Computed values

rhombohedral Ni₄Au (space group R3̄m, no. 166); CHGNet 0.3.0 (machine-learned potential) (remark: without LO-TO splitting); highest Γ-point phonon frequency 275 cm-1
rhombohedral InAl₄P₂N₃ (space group R3m, no. 160); r²SCAN (remark: without LO-TO splitting); highest Γ-point phonon frequency 764 cm-1